First-principles data

crystal  space group  case  functional  remark  result
Ga7AlSb8  Pmm2  neutral Al-on-Ga antisite (site 3 of 5), 32-atom cell, from the pure elements  HSE  doubtful: it includes the strain energy of another functional's geometry  energy of formation 0.0 eV
WMo<sub>2</sub>S<sub>5</sub>Te  Cm  two-dimensional structure, 1 layer  r²SCAN  doubtful  valence band maximum below the vacuum level 5.4 eV
Pb<sub>3</sub>Se<sub>2</sub>Te  P-3m1  neutral Pb vacancy (next to 6 Se), 24-atom cell, from the pure elements  r²SCAN  -  energy of formation 2.5 eV
BaVSn<sub>2</sub>F<sub>8</sub>(0 1 0) surface  P-1  5.5 Å film  r²SCAN  -  ⟨d<sub>NN</sub>⟩ 2.096 Å; height difference between the highest and lowest nuclei in the film 3.753 Å; shortest nearest-neighbor distance 1.988 Å
In<sub>4</sub>GaAsSb<sub>4</sub>  Imm2  -  GGA-PBEsol  -  Debye temperature derived from elastic moduli 209.5 K
CuSn2SeS3  R-3m  neutral S vacancy, 28-atom cell, from the pure elements  GGA-PBEsol  -  energy of formation 1.4 eV
BaCuBSe<sub>3</sub>(0 0 1) surface  C2/m  14.1 Å film  HISS+SOC  -  calculated VBM–CBM gap 2.2 eV
Li<sub>2</sub>CaAg<sub>2</sub>P<sub>2</sub>(10-11) surface  R-3m  7.3 Å film  GGA-PBEsol  -  valence band maximum below the vacuum level 3.4 eV
ScIn<sub>5</sub>CN<sub>5</sub>  P1  close pair  r²SCAN  -  lattice parameter a 6.762 Å; b-axis lattice constant 6.560 Å; c lattice constant 9.497 Å; minimum distance between the two carbon atoms 2.973 Å
Na<sub>2</sub>UO<sub>4</sub>  Pbam  Sr substitutional on Na, 1 in 8  r²SCAN  -  energy of substitution -2.3 eV
ScHfZn<sub>2</sub>(1 1 0) surface  P4/mmm  4.6 Å film  HSE  -  calculated VBM–CBM gap 0.0 eV
FeTlK2O4  I-4  nickel at the iron position, 1 of 4 replaced  r²SCAN  not the ground state  lattice parameter a 5.970 Å; c lattice constant 7.677 Å; mean dopant–neighbour distance over the 4 closest atoms 1.850 Å; change in average atomic volume -0.737 %